## Ca6N3IF2 in P-3m1
r2SCAN meta-GGA results
mean electron effective mass: 0.51 electron masses

## Al3H7S in P3m1
r²SCAN+rVV10 results
mean electron effective mass: 1.30 electron masses

## MoTaCsO6 in Imma
r2SCAN meta-GGA results
mean electron effective mass: 2.80 electron masses

## C10H13NOS in P-1
r²SCAN+rVV10 results
mean electron effective mass: 3.40 electron masses